| Compound | Symmetry | System | Functional | Electronic DOS in a window of about ±0.2 eV centered on the Fermi energy [states/eV per atom] | Average Fermi velocity [10⁵ m/s] |
|---|---|---|---|---|---|
| RhPd3 | I4/mmm | constrained to the RhCu3 lattice | HSE06 hybrid DFT | 0.881 | 4.245 |